Q: What does r²SCAN+SOC give for ScTi2Ru3 (P4/mmm)?
A: The electronic DOS in a window of about ±0.2 eV centered on the Fermi energy is 0.340 states/eV per atom.